DFT results

| formula | symmetry | system | theory | calculated energy gap [eV] |
|---|---|---|---|---|
| SnBi2ZrO6 | R3 | +4.5% shear strain between [0001] and [1-100] | r²SCAN+rVV10 | 1.98 |
| Co2PtCu | P4mm | - | hybrid DFT (HSE06) | 0.00 |
| Ru₂CoNiAl₄ | Immm | - | DFT (r2SCAN) | 0.00 |
| CuMg5 | P4/mmm | - | r²SCAN+SOC | 0.00 |